With r2SCAN with HSE06's shift, we obtain for C5N41Si54 glass (2.751 g/cc) (remark: a learned potential made the glass; this method failed a lab check: refractive index) a refractive index at 633 nm of 2.710.

With r2SCAN with HSE06's shift, we obtain for HfO2-MgO glass (molar ratio 70:30) (remark: a learned potential made the glass) a theoretical Tauc band gap of 5.54 eV and a refractive index at 633 nm of 2.000.

With r2SCAN+rVV10, we obtain for Te79Sb21 glass (remark: a learned potential made the glass) a mass density (ρ) of 5.873 g/cm3, a Young's modulus E of 21.8 GPa, a mean coordination number of 2.52, a mean nearest-neighbour bond distance of 2.895 Å and an energy of formation of 0.0538 eV/atom.

With r2SCAN with HSE06's shift, we obtain for Si0.7Al0.3O1.084N0.51 glass (remark: a learned potential made the glass) a theoretical Tauc band gap of 5.57 eV and a refractive index at 633 nm of 1.713.

Calculations on Se81As19 glass with r2SCAN with HSE06's shift (remark: a learned potential made the glass) yield a refractive index at 1550 nm of 2.748.

Calculations on Hf0.57Al0.26Ba0.17O1.05N0.43 glass with r²SCAN (remark: a learned potential made the glass) yield a DC dielectric constant of 15.9.

Calculations on Te57Si38Se5 glass with r2SCAN+rVV10 (remark: a learned potential made the glass) yield a mass density (ρ) of 4.170 g/cm3, a Young's modulus E of 18.8 GPa, a mean coordination number of 2.77, a mean nearest-neighbour bond distance of 2.504 Å and an energy of formation of -0.00367 eV/atom.

With r²SCAN, we obtain for HfO2-SrO glass (molar ratio 77:23) (remark: a learned potential made the glass) a DC dielectric constant of 17.1.

Calculations on TiO2-HfO2 glass (molar ratio 61:39) with r2SCAN with HSE06's shift (remark: a learned potential made the glass) yield a theoretical Tauc band gap of 4.11 eV and a refractive index at 633 nm of 2.306.

With r2SCAN with HSE06's shift, we obtain for B2O3-P2O5-CaO glass (molar ratio 52.1:18.8:29.1) (remark: a learned potential made the glass) a theoretical Tauc band gap of 7.50 eV and a refractive index at 633 nm of 1.567.

With r²SCAN, we obtain for Si0.63Y0.37O1.39N0.28 glass (remark: a learned potential made the glass) a DC dielectric constant of 9.81.

Calculations on Se66Ge34 glass with r2SCAN+D3 (remark: a learned potential made the glass) yield a ΔE_f of -0.182 eV/atom.

Calculations on Se84Si16 glass with r2SCAN with HSE06's shift (remark: a learned potential made the glass; this method failed a lab check: Tauc gap, between like materials) yield a theoretical Tauc band gap of 1.65 eV.

With r2SCAN with HSE06's shift, we obtain for ZnO-In2O3-SnO2 glass (23.7 mol% SnO2 and 13 mol% In2O3, balance ZnO) (remark: a learned potential made the glass) a refractive index at 633 nm of 2.111.

With r2SCAN with HSE06's shift, we obtain for Al2O3-La2O3-Y2O3 glass (molar ratio 82:10:8) (remark: a learned potential made the glass) a refractive index at 633 nm of 1.755.

With r2SCAN+rVV10, we obtain for Se46S31Ge23 glass (remark: a learned potential made the glass) a mass density (ρ) of 3.512 g/cm3, a Young's modulus E of 12.1 GPa, a mean coordination number of 2.46, a mean nearest-neighbour bond distance of 2.301 Å and an energy of formation of -0.149 eV/atom.

With r2SCAN+rVV10, we obtain for SiO2-B2O3-P2O5 glass (molar ratio 79.5:14.5:6) (remark: a learned potential made the glass) a mass density (ρ) of 2.160 g/cm3, a Young's modulus E of 47.1 GPa, an average cation coordination of 3.77, a mean nearest-neighbour bond distance of 1.565 Å and an energy of formation of -2.79 eV/atom.

With r2SCAN+rVV10, we obtain for Al0.56Hf0.29La0.15O1.34N0.2 glass (remark: a learned potential made the glass) a mass density (ρ) of 5.903 g/cm3, a Young's modulus E of 131 GPa, an average cation coordination of 5.32, a mean nearest-neighbour bond distance of 2.056 Å and an energy of formation of -3.18 eV/atom.

Calculations on HfO2-Al2O3-SiO2 glass (molar ratio 43.1:19.8:37.1) with r²SCAN (remark: a learned potential made the glass) yield a DC dielectric constant of 9.60.

Calculations on amorphous Ge42S58 with r2SCAN with HSE06's shift (remark: a learned potential made the glass) yield a refractive index at 1550 nm of 2.508.

With r2SCAN with HSE06's shift, we obtain for amorphous Hf43Al38Sc19 oxide (remark: a learned potential made the glass) a theoretical Tauc band gap of 5.72 eV and a refractive index at 633 nm of 1.971.

Calculations on Hf0.54Y0.36Sr0.1O1.25N0.31 glass with r²SCAN (remark: a learned potential made the glass) yield a DC dielectric constant of 19.4.

With r²SCAN, we obtain for amorphous Sn43In29Ga20Hf8 oxide (remark: a learned potential made the glass) a DC dielectric constant of 14.0.

With r2SCAN with HSE06's shift, we obtain for Al2O3-Y2O3-SrO glass (molar ratio 54.9:22.1:23) (remark: a learned potential made the glass) a theoretical Tauc band gap of 5.53 eV and a refractive index at 633 nm of 1.754.

Calculations on amorphous Ti50Zn26Ta24 oxide with r2SCAN+rVV10 (remark: a learned potential made the glass) yield a mass density (ρ) of 5.401 g/cm3, a Young's modulus E of 103 GPa, an average cation coordination of 5.27, a mean nearest-neighbour bond distance of 1.952 Å and an energy of formation of -2.89 eV/atom.

Calculations on As44Se31Ge25 glass with r2SCAN+rVV10 (remark: a learned potential made the glass) yield a mass density (ρ) of 4.656 g/cm3, a Young's modulus E of 29.4 GPa, a mean coordination number of 2.94, a mean nearest-neighbour bond distance of 2.453 Å and an energy of formation of -0.0286 eV/atom.

With r2SCAN+D3, we obtain for Se60Ge24Si16 glass (remark: a learned potential made the glass) a ΔE_f of -0.276 eV/atom.

With r²SCAN, we obtain for Co74P18Zr8 glass (remark: a learned potential made the glass) a mass density (ρ) of 8.003 g/cm3, a mean coordination number of 12.0, a mean nearest-neighbour bond distance of 2.541 Å and an energy of formation of -0.198 eV/atom.

With r2SCAN with HSE06's shift, we obtain for amorphous Si75Ca25 oxide (remark: a learned potential made the glass) a theoretical Tauc band gap of 6.59 eV and a refractive index at 633 nm of 1.548.

With r2SCAN+rVV10, we obtain for amorphous Zr59Hf41 oxide (remark: a learned potential made the glass) a mass density (ρ) of 7.119 g/cm3, a Young's modulus E of 143 GPa, an average cation coordination of 6.56, a mean nearest-neighbour bond distance of 2.125 Å and an energy of formation of -3.68 eV/atom.

Calculations on amorphous Sb18Si15Te67 with a learned potential yield a mass density (ρ) of 5.151 g/cm3, an atomic number density of 27.79 atoms/nm³ and a mean coordination number of 2.709.

Calculations on Te41Ge29Sb23Se7 glass with r2SCAN with HSE06's shift (remark: a learned potential made the glass; this method failed a lab check: Tauc gap, between like materials) yield a theoretical Tauc band gap of 0.410 eV.